Calculated properties

DFT (PBEsol) predicts that the band of the symmetric Si-O stretch of O bonded to C and Si (mixed with the symmetric Si-O stretch of O bonded to two Si; one mode per cell) at the reacting site after the step O-H* + SiPh(OMe)3 → O-SiPh(OMe)2* + MeOH on amorphous SiO2 with 4.1 OH per nm² (1.5 nm² cell) (remark: not checked against measurements; one small patch, and a learned potential made the glass; the product may have lower forms; rough, from few k-points) has a sum of the two in-plane components of the infrared intensity per cell of 150 km/mol.